formula  functional  remark  result
lone Ca atom on a substrate-free pristine 1H-MoSe2 single layer  RPBE on r2SCAN+rVV10 geometries  not checked against measurements; assumes that the spin changes freely  ΔE‡ for passage through the sheet, relative to the landing site 4.03 eV
single Cd atom on freestanding 1T-HfSe2 monolayer with two Se vacancies at nearest sites on opposite faces  r2SCAN+rVV10  not checked against measurements; the empty opening is metastable  ΔE‡ for passage through the sheet, relative to the landing site 1.18 eV; through-plane migration barrier across the sheet from the deepest site 1.24 eV
one V atom on free-standing single-layer 1H-MoS2 with 3 vacant S columns around one ring  r2SCAN+rVV10  not checked against measurements; leaving the opening costs more  ΔE‡ for passage through the sheet, relative to the landing site 1.57 eV
single Re atom on freestanding 1H-NbS2 monolayer with one S vacancy in the top S layer  rev-vdW-DF2  not checked against measurements; a trap on the path costs more to leave; from below, a trap on the path costs more to leave  top-to-bottom penetration barrier (E_b) from the as-landed adsorbed state 1.43 eV; crossing barrier from the lower face to the upper face, with the landed adatom as initial state 0.99 eV
one Sr atom on free-standing monolayer 1H-MoTe2 with two Te vacancies, one in each face and as close as they can be  HSE06+rVV10 on r2SCAN+rVV10 geometries  not checked against measurements; leaving the opening costs more  ΔE‡ for passage through the sheet, relative to the landing site 0.53 eV; through-plane migration barrier across the sheet from the deepest site 2.33 eV
single V atom on free-standing monolayer 1H-WS2 with one S of the top layer substituted by O  HSE06+rVV10 on r2SCAN+rVV10 geometries  not checked against measurements; assumes that the spin changes freely  top-to-bottom penetration barrier (E_b) from the as-landed adsorbed state 3.96 eV; crossing barrier from the lower face to the upper face, with the landed adatom as initial state 3.43 eV
single Pb atom on free-standing monolayer 1H-MoS2 with one S of the top layer substituted by O  rev-vdW-DF2 on r2SCAN+rVV10 geometries  not checked against measurements; assumes that the spin changes freely  top-to-bottom penetration barrier (E_b) from the as-landed adsorbed state 7.01 eV; crossing barrier from the lower face to the upper face, with the landed adatom as initial state 6.78 eV
single Cl atom on pristine freestanding graphene  RPBE-D3(0) on r2SCAN+rVV10 geometries  r2SCAN+rVV10 missed the one such barrier measured; bonds of the sheet break open; the atom probably desorbs more easily than it passes; partly strain, at r2SCAN+rVV10's lattice constant  activation barrier for migration from the landing site through the 2D layer 12.85 eV
one H atom on free-standing monolayer 1H-WS2 with a double S vacancy spanning both faces at minimum separation  r2SCAN+rVV10  r2SCAN+rVV10 missed the one such barrier measured; only between two bound sites, not for getting free; leaving the opening costs more  activation barrier for migration from the landing site through the 2D layer 0.58 eV
lone Nb atom on a substrate-free pristine 1T-HfSe2 single layer  HSE06+rVV10 on r2SCAN+rVV10 geometries  not checked against measurements; may not be converged  ΔE‡ for passage through the sheet, relative to the landing site 2.31 eV
one Nb atom on free-standing monolayer 1T-TiS2 with two S vacancies, one in each face and as close as they can be  rev-vdW-DF2 on r2SCAN+rVV10 geometries  not checked against measurements; the empty opening is metastable; a trap on the path costs more to leave; assumes that the spin changes freely  ΔE‡ for passage through the sheet, relative to the landing site 0.59 eV
one Au atom on free-standing monolayer 1H-MoSe2 with two neighbouring empty Se columns  HSE06+rVV10 on r2SCAN+rVV10 geometries  not checked against measurements; leaving the opening costs more  ΔE‡ for passage through the sheet, relative to the landing site 0.67 eV